DFT results

[r2SCAN+rVV10] tetragonal AgHg2AlTe4 (I-42m, #121): average QTAIM charge of Ag = 0.16 e, average QTAIM charge of Hg = 0.18 e, average QTAIM charge of Al = 1.98 e, average QTAIM charge of Te = -0.62 e
[r2SCAN+rVV10] orthorhombic Cs2Pt3S4 (Fmmm, #69): average QTAIM charge of Cs = 0.82 e, average QTAIM charge of Pt = 0.15 e, average QTAIM charge of S = -0.52 e
[r2SCAN+rVV10] tetragonal KNa2AsS4 (I-42m, #121): average QTAIM charge of K = 0.83 e, average QTAIM charge of Na = 0.85 e, average QTAIM charge of As = 1.24 e, average QTAIM charge of S = -0.94 e
[r2SCAN] tetragonal Ca3GaSn12 (P4/mmm, #123): average QTAIM charge of Ca = 1.33 e, average QTAIM charge of Ga = 0.08 e, average QTAIM charge of Sn = -0.34 e
[r2SCAN+rVV10] monoclinic Sr3OSe2 (C2/c, #15): average QTAIM charge of Sr = 1.51 e, average QTAIM charge of O = -1.50 e, average QTAIM charge of Se = -1.51 e
[r2SCAN] triclinic Mn2Al3 (P-1, #2): average QTAIM charge of Mn = -0.60 e, average QTAIM charge of Al = 0.40 e
[r2SCAN] monoclinic Na2VO2(PO4) (P21/c, #14): average QTAIM charge of Na = 0.91 e, average QTAIM charge of V = 2.26 e, average QTAIM charge of P = 3.86 e, average QTAIM charge of O = -1.32 e
[r2SCAN] ZrNbAl2 (P4/mmm): average QTAIM charge of Zr = 0.98 e, average QTAIM charge of Nb = -0.12 e, average QTAIM charge of Al = -0.43 e
[r2SCAN+rVV10] C17H14O6S (P-1): average QTAIM charge of C = 0.19 e, average QTAIM charge of H = 0.08 e, average QTAIM charge of O = -1.25 e, average QTAIM charge of S = 3.19 e
[r2SCAN] orthorhombic SrRu2GeN (Cmcm, #63): average QTAIM charge of Sr = 1.40 e, average QTAIM charge of Ru = -0.04 e, average QTAIM charge of Ge = -0.13 e, average QTAIM charge of N = -1.19 e
[r2SCAN] cubic MnNi2Zn (Fm-3m, #225): average QTAIM charge of Mn = 0.62 e, average QTAIM charge of Ni = -0.39 e, average QTAIM charge of Zn = 0.16 e
[r2SCAN] orthorhombic Sc4Te3Se (Cmmm, #65): average QTAIM charge of Sc = 1.52 e, average QTAIM charge of Te = -1.44 e, average QTAIM charge of Se = -1.77 e
[r2SCAN+rVV10] cubic Fr2RbSbBr6 (Fm-3m, #225): average QTAIM charge of Fr = 0.89 e, average QTAIM charge of Rb = 0.81 e, average QTAIM charge of Sb = 1.47 e, average QTAIM charge of Br = -0.68 e
[r2SCAN+rVV10] orthorhombic BaSeS3 (Pnma, #62): average QTAIM charge of Ba = 1.54 e, average QTAIM charge of Se = 0.62 e, average QTAIM charge of S = -0.72 e
[r2SCAN] Sc3NbPt12 (P4/mmm): average QTAIM charge of Sc = 1.72 e, average QTAIM charge of Nb = 1.75 e, average QTAIM charge of Pt = -0.58 e
[r2SCAN] orthorhombic La3Ga3Ge (Imm2, #44): average QTAIM charge of La = 1.30 e, average QTAIM charge of Ga = -0.93 e, average QTAIM charge of Ge = -1.13 e
[r2SCAN] tetragonal La2Ni3PtP4 (P-4m2, #115): average QTAIM charge of La = 1.59 e, average QTAIM charge of Ni = 0.00 e, average QTAIM charge of Pt = -0.66 e, average QTAIM charge of P = -0.63 e
[r2SCAN] Ti3Ni20B6 (Fm-3m): average QTAIM charge of Ti = 1.52 e, average QTAIM charge of Ni = -0.13 e, average QTAIM charge of B = -0.32 e
[r2SCAN+rVV10] triclinic C11H10ClN3O (P-1, #2): average QTAIM charge of C = 0.21 e, average QTAIM charge of H = 0.08 e, average QTAIM charge of O = -1.20 e, average QTAIM charge of N = -0.55 e, average QTAIM charge of Cl = -0.24 e
[r2SCAN] orthorhombic WCrNiIr (Pmmm, #47): average QTAIM charge of W = 0.67 e, average QTAIM charge of Cr = 0.76 e, average QTAIM charge of Ni = -0.26 e, average QTAIM charge of Ir = -1.17 e
[r2SCAN] orthorhombic ScRhAl2 (Cmcm, #63): average QTAIM charge of Sc = 1.58 e, average QTAIM charge of Rh = -3.70 e, average QTAIM charge of Al = 1.06 e
[r2SCAN+rVV10] tetragonal HgInBr (P4/nmm, #129): average QTAIM charge of Hg = -0.05 e, average QTAIM charge of In = 0.73 e, average QTAIM charge of Br = -0.67 e
[r2SCAN+rVV10] monoclinic Zr2TiS6 (C2/m, #12): average QTAIM charge of Zr = 2.17 e, average QTAIM charge of Ti = 1.88 e, average QTAIM charge of S = -1.04 e
[r2SCAN] Pd3Pt3Zn (P63/m): average QTAIM charge of Pd = -0.04 e, average QTAIM charge of Pt = -0.18 e, average QTAIM charge of Zn = 0.65 e
[r2SCAN] monoclinic CsCaVO4 (P21/m, #11): average QTAIM charge of Cs = 0.88 e, average QTAIM charge of Ca = 1.61 e, average QTAIM charge of V = 2.20 e, average QTAIM charge of O = -1.17 e
[r2SCAN] triclinic Ag3Au4Sn2 (P-1, #2): average QTAIM charge of Ag = 0.15 e, average QTAIM charge of Au = -0.45 e, average QTAIM charge of Sn = 0.67 e
[r2SCAN] tetragonal LaCuZnGe2 (I-4m2, #119): average QTAIM charge of La = 1.50 e, average QTAIM charge of Cu = -0.17 e, average QTAIM charge of Zn = 0.12 e, average QTAIM charge of Ge = -0.73 e
[r2SCAN] orthorhombic V2MnAl (Immm, #71): average QTAIM charge of V = 0.33 e, average QTAIM charge of Mn = -0.91 e, average QTAIM charge of Al = 0.25 e
[r2SCAN] orthorhombic K2TiO3 (Cmcm, #63): average QTAIM charge of K = 0.84 e, average QTAIM charge of Ti = 2.21 e, average QTAIM charge of O = -1.30 e
[r2SCAN] monoclinic V6CP2 (C2/m, #12): average QTAIM charge of V = 0.84 e, average QTAIM charge of C = -1.78 e, average QTAIM charge of P = -1.64 e
[r2SCAN+rVV10] trigonal CsAgAl2Cl8 (P-3, #147): average QTAIM charge of Cs = 0.89 e, average QTAIM charge of Ag = 0.66 e, average QTAIM charge of Al = 2.46 e, average QTAIM charge of Cl = -0.81 e
[r2SCAN] monoclinic CrRh3As4 (Pm, #6): average QTAIM charge of Cr = 0.94 e, average QTAIM charge of Rh = -0.13 e, average QTAIM charge of As = -0.14 e